DFT results

Zr3RhGa5 (P-62m) by r2SCAN => mean imaginary part of the interband dielectric function from 800 to 2500 nm 22
hexagonal ScBe5 (No. 191) by r2SCAN => mean imaginary part of the interband dielectric function from 800 to 2500 nm 17
orthorhombic ScPd2Au (No. 59) by r2SCAN => mean imaginary part of the interband dielectric function from 800 to 2500 nm 25
tetragonal PuRh2Au (No. 123) by r2SCAN => mean imaginary part of the interband dielectric function from 800 to 2500 nm 16
orthorhombic SrIrSb2 (No. 63) by r²SCAN+rVV10 => mean imaginary part of the interband dielectric function from 800 to 2500 nm 28
Y3Rh9Sn3As2 (P-62m) by r2SCAN => mean imaginary part of the interband dielectric function from 800 to 2500 nm 32
Zr4Bi2AsP (P-3m1) by r2SCAN => mean imaginary part of the interband dielectric function from 800 to 2500 nm 34
La6RuRhIr2 (R3) by r2SCAN => mean imaginary part of the interband dielectric function from 800 to 2500 nm 28
hexagonal americium (No. 194) by r2SCAN => mean imaginary part of the interband dielectric function from 800 to 2500 nm 36
orthorhombic Pd8Sn2Sb (No. 71) by r2SCAN => mean imaginary part of the interband dielectric function from 800 to 2500 nm 41
tetragonal TiNb2B2 (No. 127) by r2SCAN => mean imaginary part of the interband dielectric function from 800 to 2500 nm 30
monoclinic Pd4Au3Bi2 (No. 12) by r2SCAN => mean imaginary part of the interband dielectric function from 800 to 2500 nm 36
tetragonal SrAuAl (No. 129) by r2SCAN => mean imaginary part of the interband dielectric function from 800 to 2500 nm 14
tetragonal LaPd6Al (No. 123) by r2SCAN => mean imaginary part of the interband dielectric function from 800 to 2500 nm 28
tetragonal Ba2Zn5Si3 (No. 99) by r2SCAN => mean imaginary part of the interband dielectric function from 800 to 2500 nm 20
monoclinic ordered PdGe0.5Si0.5 (No. 11) by r2SCAN => mean imaginary part of the interband dielectric function from 800 to 2500 nm 24
orthorhombic Ti2Cu3Ga3 (No. 47) by r2SCAN => mean imaginary part of the interband dielectric function from 800 to 2500 nm 29
tetragonal HfZr2TiCu2 (No. 99) by r2SCAN => mean imaginary part of the interband dielectric function from 800 to 2500 nm 43
hexagonal ScZrPt4Ga2 (No. 187) by r2SCAN => mean imaginary part of the interband dielectric function from 800 to 2500 nm 26
rhombohedral Ba4Pd3 (No. 166) by r2SCAN => mean imaginary part of the interband dielectric function from 800 to 2500 nm 21
Cr2IrB2 (Immm) by r2SCAN => mean imaginary part of the interband dielectric function from 800 to 2500 nm 34
orthorhombic CoPt (No. 63) by r2SCAN => mean imaginary part of the interband dielectric function from 800 to 2500 nm 48
Sr2ZrIr4Ge3 (P-4m2) by r2SCAN => mean imaginary part of the interband dielectric function from 800 to 2500 nm 23
tetragonal Sc2RhIn (No. 123) by r2SCAN => mean imaginary part of the interband dielectric function from 800 to 2500 nm 26